Within r2SCAN, tetragonal Pu2TcAu (space group #123) is found to have an Au 5d PDOS per atom integrated over occupied states of 9.6 and a centre of gravity of the occupied Au 5d states with respect to the Fermi energy of -4.79 eV. Within r2SCAN+U, trigonal MgZnNiF6 (space group #163) is found to have a Zn 3d PDOS per atom integrated over occupied states of 10, a normalized first moment of the occupied Zn 3d projected density of states about the VBM of -3.04 eV, a Ni 3d PDOS per atom integrated over occupied states of 8.1, a normalized first moment of the occupied Ni 3d projected density of states about the VBM of -1.45 eV, a F 2p PDOS per atom integrated over occupied states of 5.8 and a normalized first moment of the occupied F 2p projected density of states about the VBM of -2.80 eV. monoclinic C4H4N8 (space group #14) was studied in r2SCAN+rVV10, where its C 2p PDOS per atom integrated over occupied states equals 2.8, its normalized first moment of the occupied C 2p projected density of states about the VBM equals -4.50 eV, its H 1s PDOS per atom integrated over occupied states equals 0.7, its normalized first moment of the occupied H 1s projected density of states about the VBM equals -6.20 eV, its N 2p PDOS per atom integrated over occupied states equals 3.0 and its normalized first moment of the occupied N 2p projected density of states about the VBM equals -4.28 eV. orthorhombic VCr3 (space group #71) was studied in r2SCAN, where its V 3d PDOS per atom integrated over occupied states equals 3.9, its centre of gravity of the occupied V 3d states with respect to the Fermi energy equals -1.44 eV, its Cr 3d PDOS per atom integrated over occupied states equals 5.1 and its centre of gravity of the occupied Cr 3d states with respect to the Fermi energy equals -1.83 eV. tetragonal Zr2Pt9In (space group #123) was studied in r2SCAN, where its In 5p PDOS per atom integrated over occupied states equals 2.1 and its centre of gravity of the occupied In 5p states with respect to the Fermi energy equals -4.76 eV. monoclinic Ba3PtAg2 (space group #10) was studied in r2SCAN, where its Ba 5p PDOS per atom integrated over occupied states equals 6.0, its centre of gravity of the occupied Ba 5p states with respect to the Fermi energy equals -14.20 eV, its Pt 5d PDOS per atom integrated over occupied states equals 9.5, its centre of gravity of the occupied Pt 5d states with respect to the Fermi energy equals -2.98 eV, its Ag 4d PDOS per atom integrated over occupied states equals 9.9 and its centre of gravity of the occupied Ag 4d states with respect to the Fermi energy equals -4.75 eV. Within r2SCAN+rVV10, rhombohedral Rb3Y3HfSe8 (space group #166) is found to have a Rb 4p PDOS per atom integrated over occupied states of 6.0, a normalized first moment of the occupied Rb 4p projected density of states about the VBM of -10.60 eV, an Y 4d PDOS per atom integrated over occupied states of 1.8, a Hf 5d PDOS per atom integrated over occupied states of 2.5, a Se 4p PDOS per atom integrated over occupied states of 4.8 and a normalized first moment of the occupied Se 4p projected density of states about the VBM of -1.74 eV. Within r2SCAN, monoclinic Li3Bi2NpSe6 (space group #12) is found to have a Se 4p PDOS per atom integrated over occupied states of 4.8 and a normalized first moment of the occupied Se 4p projected density of states about the VBM of -2.67 eV. Fe2Co2Pt3 (space group Cmmm) was studied in r2SCAN, where its Fe 3d PDOS per atom integrated over occupied states equals 6.5, its centre of gravity of the occupied Fe 3d states with respect to the Fermi energy equals -3.25 eV, its Co 3d PDOS per atom integrated over occupied states equals 7.7, its centre of gravity of the occupied Co 3d states with respect to the Fermi energy equals -2.87 eV, its Pt 5d PDOS per atom integrated over occupied states equals 9.0 and its centre of gravity of the occupied Pt 5d states with respect to the Fermi energy equals -3.82 eV. tetragonal Mn3Pt (space group #115) was studied in r2SCAN, where its Mn 3d PDOS per atom integrated over occupied states equals 5.5, its centre of gravity of the occupied Mn 3d states with respect to the Fermi energy equals -3.42 eV, its Pt 5d PDOS per atom integrated over occupied states equals 9.1 and its centre of gravity of the occupied Pt 5d states with respect to the Fermi energy equals -3.97 eV. Within r2SCAN+rVV10, monoclinic Pu2Br5 (space group #11) is found to have a Pu 6d PDOS per atom integrated over occupied states of 1.7, a Pu 5f PDOS per atom integrated over occupied states of 5.6, a centre of gravity of the occupied Pu 5f states with respect to the Fermi energy of -0.92 eV, a Br 4p PDOS per atom integrated over occupied states of 5.2 and a centre of gravity of the occupied Br 4p states with respect to the Fermi energy of -4.44 eV. trigonal Ba3In2NpO9 (space group #164) was studied in r2SCAN+U, where its Ba 5p PDOS per atom integrated over occupied states equals 5.9, its normalized first moment of the occupied Ba 5p projected density of states about the VBM equals -11.04 eV, its In 5s PDOS per atom integrated over occupied states equals 0.6, its normalized first moment of the occupied In 5s projected density of states about the VBM equals -5.07 eV, its In 5p PDOS per atom integrated over occupied states equals 0.8 and its normalized first moment of the occupied In 5p projected density of states about the VBM equals -3.19 eV. Within r2SCAN, BiGaO3 (space group Pnma) is found to have a Bi 6s PDOS per atom integrated over occupied states of 1.8, a normalized first moment of the occupied Bi 6s projected density of states about the VBM of -8.41 eV, a Bi 6p PDOS per atom integrated over occupied states of 1.2, a normalized first moment of the occupied Bi 6p projected density of states about the VBM of -4.00 eV, a Ga 4s PDOS per atom integrated over occupied states of 0.5 and a normalized first moment of the occupied Ga 4s projected density of states about the VBM of -6.62 eV. monoclinic CeAg3Br7 (space group #8) was studied in r2SCAN+rVV10, where its Ag 4d PDOS per atom integrated over occupied states equals 9.9, its normalized first moment of the occupied Ag 4d projected density of states about the VBM equals -2.60 eV, its Ce 5d PDOS per atom integrated over occupied states equals 2.0, its Ce 4f PDOS per atom integrated over occupied states equals 1.0, its normalized first moment of the occupied Ce 4f projected density of states about the VBM equals -1.42 eV and its Br 4p PDOS per atom integrated over occupied states equals 5.4. monoclinic BaPtAuBiSb (space group #11) was studied in r2SCAN+rVV10, where its Sb 5p PDOS per atom integrated over occupied states equals 3.9 and its centre of gravity of the occupied Sb 5p states with respect to the Fermi energy equals -3.25 eV. Within r2SCAN, rhombohedral La6CoRh2Pd (space group #146) is found to have a La 5d PDOS per atom integrated over occupied states of 2.1, a centre of gravity of the occupied La 5d states with respect to the Fermi energy of -1.91 eV, a La 4f PDOS per atom integrated over occupied states of 0.2, a centre of gravity of the occupied La 4f states with respect to the Fermi energy of -1.90 eV, a Co 3d PDOS per atom integrated over occupied states of 8.0 and a centre of gravity of the occupied Co 3d states with respect to the Fermi energy of -1.59 eV. Within r2SCAN, tetragonal LaRu2Si2N (space group #139) is found to have a Si 3p PDOS per atom integrated over occupied states of 2.3, a centre of gravity of the occupied Si 3p states with respect to the Fermi energy of -4.00 eV, a N 2p PDOS per atom integrated over occupied states of 4.4 and a centre of gravity of the occupied N 2p states with respect to the Fermi energy of -4.83 eV. Within r2SCAN, Zr2Cu2Ga (space group Immm) is found to have a Ga 4p PDOS per atom integrated over occupied states of 2.8 and a centre of gravity of the occupied Ga 4p states with respect to the Fermi energy of -2.71 eV. orthorhombic FrAu2As (space group #63) was studied in r2SCAN+rVV10, where its Au 5d PDOS per atom integrated over occupied states equals 9.7, its normalized first moment of the occupied Au 5d projected density of states about the VBM equals -3.61 eV, its As 4s PDOS per atom integrated over occupied states equals 1.7, its normalized first moment of the occupied As 4s projected density of states about the VBM equals -11.06 eV, its As 4p PDOS per atom integrated over occupied states equals 4.1 and its normalized first moment of the occupied As 4p projected density of states about the VBM equals -2.81 eV. Within r2SCAN, cubic Ba2SmOsO6 (space group #225) is found to have an O 2p PDOS per atom integrated over occupied states of 5.0 and a normalized first moment of the occupied O 2p projected density of states about the VBM of -3.47 eV. Within r2SCAN, Y6AgS5 (space group C2/m) is found to have an Ag 4d PDOS per atom integrated over occupied states of 9.7, a centre of gravity of the occupied Ag 4d states with respect to the Fermi energy of -5.83 eV, an Y 4d PDOS per atom integrated over occupied states of 2.2, a S 3p PDOS per atom integrated over occupied states of 4.6 and a centre of gravity of the occupied S 3p states with respect to the Fermi energy of -5.31 eV. hexagonal InGa4Sn (space group #191) was studied in r2SCAN, where its Ga 4p PDOS per atom integrated over occupied states equals 2.1, its centre of gravity of the occupied Ga 4p states with respect to the Fermi energy equals -3.84 eV, its Sn 5s PDOS per atom integrated over occupied states equals 1.6, its centre of gravity of the occupied Sn 5s states with respect to the Fermi energy equals -6.12 eV, its Sn 5p PDOS per atom integrated over occupied states equals 1.9 and its centre of gravity of the occupied Sn 5p states with respect to the Fermi energy equals -3.00 eV. Within r2SCAN+rVV10, monoclinic C6H2CdN2O4 (space group #14) is found to have a Cd 4d PDOS per atom integrated over occupied states of 10, a normalized first moment of the occupied Cd 4d projected density of states about the VBM of -6.09 eV, a C 2p PDOS per atom integrated over occupied states of 2.3, a normalized first moment of the occupied C 2p projected density of states about the VBM of -5.58 eV, an O 2p PDOS per atom integrated over occupied states of 4.8 and a normalized first moment of the occupied O 2p projected density of states about the VBM of -2.88 eV. LaNbAsO (space group P4/nmm) was studied in r2SCAN, where its La 5d PDOS per atom integrated over occupied states equals 1.4, its centre of gravity of the occupied La 5d states with respect to the Fermi energy equals -3.78 eV, its La 4f PDOS per atom integrated over occupied states equals 0.2, its centre of gravity of the occupied La 4f states with respect to the Fermi energy equals -2.95 eV, its Nb 4d PDOS per atom integrated over occupied states equals 4.2 and its centre of gravity of the occupied Nb 4d states with respect to the Fermi energy equals -1.87 eV.